Zr3Ca2O8 (C2/m) was studied in r2SCAN, where its stiffness matrix element C44 equals 63.9 GPa, its stiffness matrix element C55 equals 54.1 GPa, its stiffness matrix element C66 equals 32.4 GPa, its stiffness matrix element C15 equals -2.9 GPa, its stiffness matrix element C25 equals -6.6 GPa and its stiffness matrix element C35 equals -37.1 GPa. Within r2SCAN+U, Fe2O9S2 (C2/m) is found to have a stiffness matrix element C46 of -5.2 GPa. Within r2SCAN, InAgZr (P-6m2) is found to have a stiffness matrix element C11 of 193 GPa, a stiffness matrix element C12 of 82.2 GPa, a stiffness matrix element C13 of 58.4 GPa, a stiffness matrix element C33 of 149 GPa and a stiffness matrix element C44 of 52.5 GPa. Within r2SCAN, ZnScInO4 (Imma) is found to have a stiffness matrix element C11 of 270 GPa, a stiffness matrix element C12 of 95.0 GPa, a stiffness matrix element C13 of 117 GPa, a stiffness matrix element C22 of 263 GPa, a stiffness matrix element C23 of 128 GPa and a stiffness matrix element C33 of 228 GPa. Al7Cu5Mg (Imm2) was studied in r2SCAN, where its stiffness matrix element C11 equals 191 GPa, its stiffness matrix element C12 equals 76.6 GPa, its stiffness matrix element C13 equals 64.1 GPa, its stiffness matrix element C22 equals 186 GPa, its stiffness matrix element C23 equals 75.2 GPa and its stiffness matrix element C33 equals 210 GPa. LaNiO4 (P-1) was studied in r2SCAN+U, where its stiffness matrix element C44 equals 37.9 GPa, its stiffness matrix element C55 equals 55.7 GPa, its stiffness matrix element C66 equals 61.2 GPa, its stiffness matrix element C14 equals -11.9 GPa, its stiffness matrix element C15 equals 4.1 GPa and its stiffness matrix element C16 equals -8.2 GPa. Within r2SCAN+rVV10, CoPdTe4 (P2/m) is found to have a stiffness matrix element C44 of 37.0 GPa, a stiffness matrix element C55 of 21.5 GPa, a stiffness matrix element C66 of 23.6 GPa, a stiffness matrix element C15 of 1.2 GPa, a stiffness matrix element C25 of -10.0 GPa and a stiffness matrix element C35 of 13.9 GPa. Within r2SCAN, TaLaCa2O6 (R-3) is found to have a stiffness matrix element C15 of -13.6 GPa. Within r2SCAN+rVV10, CuPS4 (C2/c) is found to have a stiffness matrix element C44 of 5.7 GPa, a stiffness matrix element C55 of 22.5 GPa, a stiffness matrix element C66 of 3.0 GPa, a stiffness matrix element C15 of 41.1 GPa, a stiffness matrix element C25 of -0.5 GPa and a stiffness matrix element C35 of 8.5 GPa. Within r2SCAN, Ga2ZnPtSc4 (R-3m) is found to have a stiffness matrix element C11 of 172 GPa, a stiffness matrix element C12 of 66.5 GPa, a stiffness matrix element C13 of 50.4 GPa, a stiffness matrix element C33 of 192 GPa, a stiffness matrix element C44 of 39.1 GPa and a stiffness matrix element C14 of -20.6 GPa. Within r2SCAN+rVV10, Bi2PdF8 (C2/m) is found to have a stiffness matrix element C44 of 55.2 GPa, a stiffness matrix element C55 of 29.9 GPa, a stiffness matrix element C66 of 39.2 GPa, a stiffness matrix element C15 of -27.2 GPa, a stiffness matrix element C25 of -8.7 GPa and a stiffness matrix element C35 of -17.1 GPa. CoCrAs (Pnma) was studied in r2SCAN, where its stiffness matrix element C44 equals 72.9 GPa, its stiffness matrix element C55 equals 79.0 GPa and its stiffness matrix element C66 equals 53.6 GPa. Within r2SCAN, AlScY2O6 (P2_1/c) is found to have a stiffness matrix element C11 of 335 GPa, a stiffness matrix element C12 of 140 GPa, a stiffness matrix element C13 of 124 GPa, a stiffness matrix element C22 of 337 GPa, a stiffness matrix element C23 of 132 GPa and a stiffness matrix element C33 of 306 GPa. Within r2SCAN, Ga2CoZr6H10 (P-62c) is found to have a stiffness matrix element C11 of 209 GPa, a stiffness matrix element C12 of 82.1 GPa, a stiffness matrix element C13 of 94.4 GPa, a stiffness matrix element C33 of 223 GPa and a stiffness matrix element C44 of 64.2 GPa. MnTeS (F-43m) was studied in r2SCAN, where its stiffness matrix element C11 equals 55.8 GPa, its stiffness matrix element C12 equals 25.1 GPa and its stiffness matrix element C44 equals 20.1 GPa. Within r2SCAN, Pa2C2S (C2/c) is found to have a stiffness matrix element C46 of -31.2 GPa. Within r2SCAN+rVV10, Ge8Te7Se (R3m) is found to have a stiffness matrix element C11 of 98.5 GPa, a stiffness matrix element C12 of 20.3 GPa, a stiffness matrix element C13 of 21.5 GPa, a stiffness matrix element C33 of 38.4 GPa, a stiffness matrix element C44 of 34.3 GPa and a stiffness matrix element C14 of -20.7 GPa. La2CuMnO6 (C2/m) was studied in r2SCAN+U, where its stiffness matrix element C11 equals 232 GPa, its stiffness matrix element C12 equals 104 GPa, its stiffness matrix element C13 equals 117 GPa, its stiffness matrix element C22 equals 310 GPa, its stiffness matrix element C23 equals 113 GPa and its stiffness matrix element C33 equals 264 GPa. Within r2SCAN, NaZn(OH)3 (P42bc) is found to have a stiffness matrix element C11 of 81.6 GPa, a stiffness matrix element C12 of 33.5 GPa, a stiffness matrix element C13 of 28.0 GPa, a stiffness matrix element C33 of 45.1 GPa, a stiffness matrix element C44 of 21.5 GPa and a stiffness matrix element C66 of 20.5 GPa. Within r2SCAN, CuCa2 (C2/m) is found to have a stiffness matrix element C44 of 17.5 GPa, a stiffness matrix element C55 of 15.5 GPa, a stiffness matrix element C66 of 8.0 GPa, a stiffness matrix element C15 of 1.4 GPa, a stiffness matrix element C25 of -0.6 GPa and a stiffness matrix element C35 of -2.0 GPa. Au6RhBa12 (R-3) was studied in r2SCAN, where its stiffness matrix element C15 equals 2.1 GPa. Within r2SCAN+rVV10, C11H8O4 (P-1) is found to have a stiffness matrix element C24 of 6.2 GPa, a stiffness matrix element C25 of 3.8 GPa, a stiffness matrix element C26 of 4.7 GPa, a stiffness matrix element C34 of -2.1 GPa, a stiffness matrix element C35 of -1.9 GPa and a stiffness matrix element C36 of 5.3 GPa. Zr2HfYP4 (P2/m) was studied in r2SCAN, where its stiffness matrix element C46 equals 39.6 GPa. Within r2SCAN, antimony tetroxide (SbO2) (Pna2_1) is found to have a stiffness matrix element C44 of 56.6 GPa, a stiffness matrix element C55 of 62.9 GPa and a stiffness matrix element C66 of 105 GPa.